Calculated properties

## Hf2ZrSnSe8 (P2/m), neutral Li interstitial, 24-atom cell
rVV10 results
DOS within ~0.4 eV of E_F: 0.191 states/eV per atom

## ordered Ga0.5Al0.5Sb (C222)
r²SCAN+D3(BJ)-ATM results
DOS within ~0.4 eV of E_F: 0.330 states/eV per atom

## Hf2Zr3C2N3 (Cm), neutral nitrogen self-interstitial (N_i), 30-atom simulation cell
r2SCAN results
DOS within ~0.4 eV of E_F: 0.242 states/eV per atom

## MgRu2Ge2 (I4/mmm)
WC results
DOS within ~0.4 eV of E_F: 0.380 states/eV per atom

## ordered Zr3In0.5Al0.5 (Pm-3)
vdW-DF3-opt1 results
DOS within ~0.4 eV of E_F: 1.114 states/eV per atom

## NbW2AlN4 (Pm)
rev-vdW-DF2 results
DOS within ~0.4 eV of E_F: 0.382 states/eV per atom

## Au2Cu3Zn3 (Pmmm), cadmium substitutional on copper (Cd_Cu) (next to 4 Au, 4 Cu and 4 Zn), sublattice concentration 1/12
r²SCAN+rVV10 results
remark: doubtful
DOS within ~0.4 eV of E_F: 0.250 states/eV per atom

## La2Pt3AuAl4 (P-4m2), neutral lanthanum self-interstitial (La_i), 40-atom simulation cell
r²SCAN+SOC results
DOS within ~0.4 eV of E_F: 0.503 states/eV per atom

## IrPtNi4Al6 (P1), germanium substitutional on aluminum (Ge_Al) (site 4 of 6), sublattice concentration 1/18
r²SCAN+SOC results
DOS within ~0.4 eV of E_F: 0.365 states/eV per atom

## SrCa2Au (P4/mmm)
HISS results
DOS within ~0.4 eV of E_F: 0.737 states/eV per atom

## V10Si6C (P-31m), W substituting for V (site 3 of 3), 1 in 20
r²SCAN+SOC results
DOS within ~0.4 eV of E_F: 0.657 states/eV per atom

## YCu7O12 (Im-3)
r2SCAN results
DOS within ~0.4 eV of E_F: 0.355 states/eV per atom

## CsCl-type CaPd, neutral interstitial boron atom (B_i), 32-atom simulation cell
HSE03 results
DOS within ~0.4 eV of E_F: 0.357 states/eV per atom

## PtCoO2 (R-3m), chlorine substitutional on oxygen (Cl_O), sublattice concentration 1/14
LDA results
DOS within ~0.4 eV of E_F: 0.430 states/eV per atom

## GdCd2 (P6/mmm), lutetium substitutional on gadolinium (Lu_Gd), 25% Lu doping
LDA (VWN) results
DOS within ~0.4 eV of E_F: 1.390 states/eV per atom
spin polarisation of the electronic states near the Fermi level: -48.71 %
net spin magnetic moment per cell: 22.01 μ_B
largest local magnetic moment (spin contribution): 7.039 μ_B

## D03-ordered Fe3Al, antimony substitutional on iron (Sb_Fe) (next to 8 Fe), sublattice concentration 1/24
PBEsol results
DOS within ~0.4 eV of E_F: 1.133 states/eV per atom
spin polarisation of the electronic states near the Fermi level: -14.51 %
net spin magnetic moment per cell: 39.88 μ_B
largest local magnetic moment (spin contribution): 2.409 μ_B

## YTaN2 (Pnma)
r²SCAN+SOC results
DOS within ~0.4 eV of E_F: 0.192 states/eV per atom

## PtTa2S4Se2, Cl substituting for Se in a sheet, 1 in 10
LDA results
DOS within ~0.4 eV of E_F: 0.150 states/eV per atom

## L12 Au3Cu, sodium substitutional on copper (Na_Cu), sublattice concentration 1/8
PBEsol results
DOS within ~0.4 eV of E_F: 0.294 states/eV per atom

## Au3InSbBi (P21/m), neutral bismuth vacancy (V_Bi), 24-atom simulation cell
rev-vdW-DF2 results
DOS within ~0.4 eV of E_F: 0.407 states/eV per atom

## Sc6AlSn (P4/mmm), lead substitutional on tin (Pb_Sn), sublattice concentration 1/4
r2SCAN results
DOS within ~0.4 eV of E_F: 1.434 states/eV per atom

## Sc5ZrN6 (C2/m)
HSE06 results
DOS within ~0.4 eV of E_F: 0.108 states/eV per atom

## 1T-NbSe2
LDA results
DOS within ~0.4 eV of E_F: 0.558 states/eV per atom

## Sc2Rh6B (Fm-3m)
AM05 results
DOS within ~0.4 eV of E_F: 0.742 states/eV per atom